Computed values

DFT-PBE predicts that the (111) surface of HfRh3 (Pm-3m) (4.5 Å film) has a D(E) averaged from about 0.2 eV below to about 0.2 eV above EF of 1.229 states/eV per atom.

DFT (LDA) gives the (001) surface of TiMo2 (Fmmm) (13.1 Å film) a D(E) averaged from about 0.2 eV below to about 0.2 eV above EF of 1.031 states/eV per atom.

DFT-PBE gives orthorhombic HfZrSi2 (Pmc21) a D(E) averaged from about 0.2 eV below to about 0.2 eV above EF of 0.230 states/eV per atom.

rev-vdW-DF2 gives an atomically thin sheet of 2H-vanadium disulfide (P63/mmc) (4 layers) a D(E) averaged from about 0.2 eV below to about 0.2 eV above EF of 0.511 states/eV per atom, a spin polarisation near the Fermi level of -23.91 % and a largest single-site spin moment (m_max) of 0.748 Bohr magnetons.

optB88-vdW gives CuAu-type NaBi(110) (4.9 Å film) a D(E) averaged from about 0.2 eV below to about 0.2 eV above EF of 0.350 states/eV per atom.

PBE+D3(BJ) gives tetragonal SnCuO2 (P4mm) a D(E) averaged from about 0.2 eV below to about 0.2 eV above EF of 0.386 states/eV per atom and an average vF of 3.477 10⁵ m/s.

DFT-PBE gives the (001) surface plane of orthorhombic manganese phosphide (MnP) (Pnma) (11.6 Å film) (remark: doubtful) a D(E) averaged from about 0.2 eV below to about 0.2 eV above EF of 1.229 states/eV per atom.

DFT (r2SCAN) gives orthorhombic Nb6AsP5(010) (Imm2) (15.1 Å film) a D(E) averaged from about 0.2 eV below to about 0.2 eV above EF of 0.386 states/eV per atom.

DFT (r2SCAN) gives the (100) surface of Mo2CSi (Pmn21) (8.9 Å film) a D(E) averaged from about 0.2 eV below to about 0.2 eV above EF of 0.686 states/eV per atom.

DFT (r2SCAN) predicts that L12 NbZn3 (Pm-3m) has a D(E) averaged from about 0.2 eV below to about 0.2 eV above EF of 0.337 states/eV per atom and an average vF of 5.612 10⁵ m/s.

DFT (LDA) predicts that a (110)-cut slab of rhodium aluminide (RhAl) (about 8 Å thick, with Zr for the outermost Al) has a D(E) averaged from about 0.2 eV below to about 0.2 eV above EF of 0.667 states/eV per atom.

DFT (r2SCAN) predicts that hexagonal Ta2AsP(11-20) (P-6m2) (5.0 Å film) has a D(E) averaged from about 0.2 eV below to about 0.2 eV above EF of 0.492 states/eV per atom.

vdW-DF-cx gives the (001) surface of PdNi5 (P2/m) (12.2 Å film) a D(E) averaged from about 0.2 eV below to about 0.2 eV above EF of 1.774 states/eV per atom, a spin polarisation near the Fermi level of -80.70 % and a largest single-site spin moment (m_max) of 0.737 Bohr magnetons.

DFT-PBEsol gives the (101) surface of Sm2O2Te (I4/mmm) (7.5 Å film) a D(E) averaged from about 0.2 eV below to about 0.2 eV above EF of 2.811 states/eV per atom, a spin polarisation near the Fermi level of 96.40 % and a largest single-site spin moment (m_max) of 5.147 Bohr magnetons.

PBE+D3(BJ) gives bct indium(001) (6.5 Å film) (remark: doubtful) a D(E) averaged from about 0.2 eV below to about 0.2 eV above EF of 0.580 states/eV per atom.

DFT (r2SCAN) gives tetragonal Ta2Ga3(100) (P4/m) (9.5 Å film) a D(E) averaged from about 0.2 eV below to about 0.2 eV above EF of 0.433 states/eV per atom.